First-principles data

HSE06 hybrid DFT predicts that a neutral P monovacancy in tetragonal germanium monophosphide in No. 107 (cell size N_atoms = 32) has a DOS within ~0.4 eV of EF of 0.220 states/eV per atom.

BEEF-vdW predicts that the (110) surface of Hf3ZrRh2 in No. 123 (9.2 Å thick film) (remark: doubtful: it includes the strain energy of another functional's geometry) has a surface energy γ of 1.72 J m-2.

rev-vdW-DF2 gives Hf3Zr6N in Cmc21 a DOS within ~0.4 eV of EF of 0.840 states/eV per atom.

DFT-LDA predicts that Sr2Pb4O4BrCl3 in No. 1 has an enthalpy of formation of -2.05 eV atom⁻¹.

MS-B86bl predicts that a 2D sheet of ZrTeS4 in No. 12 (5-layer slab) has an electron affinity (EA) of 4.57 eV.

HSE12s predicts that a neutral Hf-on-Sc antisite (next to 12 Al and 4 Sc) in Sc3HfAl8 in No. 8 (cell size N_atoms = 36) has a DOS within ~0.4 eV of EF of 0.346 states/eV per atom.

HSE06 hybrid DFT gives Cu substituting for Si in BaSi2 in P6/mmm (1 in 24) (remark: doubtful: the cells may differ in a second way, such as a distortion that only some of them made, so their differences needn't come from the stated change) a DOS within ~0.4 eV of EF of 0.359 states/eV per atom.

r²SCAN+SOC gives a neutral Y-on-Al antisite in Y2ZnAl in P4/mmm (32-atom cell) a DOS within ~0.4 eV of EF of 0.755 states/eV per atom.

DFT (PBEsol) predicts that the (010) surface of Ag2HgSnS3Te in Cm (16.3 Å film) has an electron affinity (EA) of 5.17 eV.

r2SCAN meta-GGA predicts that the (100) surface of Mg6CuZn in No. 139 (8.8 Å thick film) has a workfunction of 3.88 eV.

r2SCAN meta-GGA predicts that the (110) surface of TaNbMo2 in No. 123 (9.0 Å thick film) has a surface energy γ of 2.80 J m-2.

r2SCAN meta-GGA predicts that a neutral Al monovacancy (next to 8 Al, 1 Nb and 3 Ti) in TiNbWAl9 in No. 8 (vs. pure elements, 36 atoms/cell) has an E_form of 2.59 eV.

DFT (PBEsol) predicts that the (100) surface of Ga4AlP4As in No. 119 (3.9 Å thick film) has a theoretical E_gap of 1.81 eV.

DFT (PBEsol) gives the (100) surface of HfTiNi2 in No. 11 (14.2 Å thick film) a DOS within ~0.2 eV of EF of 0.820 states/eV per atom.

DFT (PBEsol) predicts that the (010) surface of Hg2Zn3Se3Te2 in Cm (8.5 Å film) has an ionization potential of 5.32 eV.

DFT-LDA predicts that Pt substituting for Ir in Ta3Ir in No. 223 (1 out of 8) (remark: doubtful: it includes the strain energy of another functional's geometry) has a substitutional energy of 0.14 eV.

HSE06 hybrid DFT predicts that the (010) surface of MnZnF4 in P21/c (7.2 Å film) (remark: not the ground state) has a magnetization M of 0.83 μB/atom.

DFT (PBEsol) predicts that As substituting for Ge in ScGe (scandium monogermanide) in No. 63 (As doping level: 7.14%) has a DOS within ~0.4 eV of EF of 0.496 states/eV per atom.

vdW-DF2 gives the (100) surface of NbWMo3 in No. 107 (11.1 Å thick film) (remark: doubtful: it includes the strain energy of another functional's geometry) a surface energy γ of 2.88 J m-2.

DFT (PBEsol) gives PbTaNbV2O11 in No. 160 (remark: doubtful: the cell and its end members may not have kept one structure) a PbTa2V2O11–PbNb2V2O11 mixing energy (R-3m endmembers as reference) of -0.905 meV atom⁻¹.

DFT (PBEsol) gives Fe2O3 (diiron trioxide) in No. 167 a DOS within ~0.4 eV of EF of 0.743 states/eV per atom, a spin polarization around the Fermi energy of -78.66 % and a highest spin magnetic moment among all atomic sites of 0.893 Bohr magnetons. Measurements on it find an ordered moment of 5 μB (α, corundum, for Fe, approximate, neutron diffraction).

DFT (PBEsol) gives As substituting for P (4-fold site) in Sr2Cu4GeP3 in No. 115 (1 out of 12) a DOS within ~0.4 eV of EF of 0.295 states/eV per atom.

HSE06 hybrid DFT gives the (11-20) surface of La6RhCo2 in No. 162 (13.9 Å thick film) a DOS within ~0.2 eV of EF of 0.784 states/eV per atom.

DFT (PBEsol) gives LuAgTe2 in No. 164 a volume of 26.5 Å^3/atom.

r2SCAN meta-GGA predicts that the (001) surface of ScCrO3 (scandium chromite) in No. 62 (7.5 Å thick film) (remark: not the ground state) has a highest spin magnetic moment among all atomic sites of 2.519 Bohr magnetons.

r2SCAN meta-GGA predicts that the (10-10) surface of HfCrP in No. 189 (17.0 Å thick film) (remark: doubtful) has a workfunction of 4.01 eV.

HSE06 hybrid DFT gives TaNb2Ge6 in No. 21 (remark: doubtful: it includes the strain energy of another functional's geometry) an enthalpy of formation of -0.37 eV atom⁻¹.

HLE16 gives the (001) surface of clinopyroxene LiFeSi2O6 in No. 15 (9.9 Å thick film) (remark: not the ground state) a highest spin magnetic moment among all atomic sites of 3.985 Bohr magnetons.

DFT-LDA predicts that the (001) surface of CoGa2Al6 in Immm (12.4 Å film) (remark: doubtful: it includes the strain energy of another functional's geometry) has a surface energy γ of 1.07 J m-2.

MS-B86bl gives Ti2TaW2N5 in No. 156 a DOS within ~0.4 eV of EF of 0.417 states/eV per atom.

rev-vdW-DF2 gives WHfTe4 in No. 8 (remark: doubtful: it includes the strain energy of another functional's geometry) an enthalpy of formation of -0.26 eV atom⁻¹.

DFT-LDA gives a sheet of Ni5SnSe2 in I4/mmm (2 layers) an energy of cleavage of 0.34 J m-2.